Computed values

Formula, Theory, Remark, Result
B(11-20) [R-3m] on BaSnO3(110) [Pm-3m], r2SCAN+rVV10, -, work of separation 3.01 J/m²; shortest distance across 1.40 Å; interface dipole -0.227 eV
Gd2BiO2(101) [I4/mmm] on La2SiO5(100) [P21/c], r2SCAN+rVV10, this method failed a lab check: work of separation, work of separation 1.15 J/m²